DFT results

orthorhombic AuSc2Se (Cmcm) / r2SCAN meta-GGA / λ at the reflectance dip: 430 nm / reflectance at the dip: 25 %
monoclinic ThCe2Ca3N6 (C2/m) / HSE06 hybrid DFT / calculated minimum direct energy gap: 2.35 eV / calculated band gap including spin-orbit coupling: 2.14 eV / calculated smallest same-k valence-to-conduction gap with SOC: 2.14 eV
rhombohedral La8As3PTe4 (R-3m) / r2SCAN+rVV10 / density of states at the Fermi energy: 0.43 per eV per atom
triclinic C24H30N6O6S2 (P-1) / r2SCAN+rVV10 / nearest-neighbour H–N distance: 1.01 Å / nearest-neighbour C–H distance: 1.08 Å / nearest-neighbour C–N distance: 1.33 Å / first-neighbor distance r(C–C): 1.37 Å / nearest-neighbour O–S distance: 1.46 Å
monoclinic VRb2TeSe2 (C2/m) / r2SCAN+rVV10 / average net Bader charge per Rb atom: 0.81 e / average net Bader charge per V atom: 1.31 e / average net Bader charge per Te atom: -0.93 e / average net Bader charge per Se atom: -1.00 e
Y2Tc2O7 (Fd-3m) / HSE06 hybrid DFT / calculated bandgap energy: 2.9 eV
α-quartz SiO2 (P3221) / r2SCAN meta-GGA / average net Bader charge per Si atom: 3.37 e / average net Bader charge per O atom: -1.68 e
Zr11Co4Ga9 (Cmmm) / r2SCAN meta-GGA / Zr-4d N(EF) per eV per Zr atom: 0.53 / Co-3d N(EF) per eV per Co atom: 0.52 / Ga-4s N(EF) per eV per Ga atom: 0.016 / Ga-4p N(EF) per eV per Ga atom: 0.14
tetragonal Pd2CaP2 (P4/nmm) / r2SCAN meta-GGA / ΔHf: -0.8 eV per atom
cubic Al3FeBa (Pm-3m) / r2SCAN meta-GGA / λ at the reflectance dip: 460 nm / reflectance at the dip: 45 %
HfTiZn6 (P4/mmm) / r2SCAN meta-GGA / ΔHf: -0.2 eV per atom
tetragonal RhMn3V4 (P4/mmm) / r2SCAN meta-GGA / density of states at the Fermi energy: 0.85 per eV per atom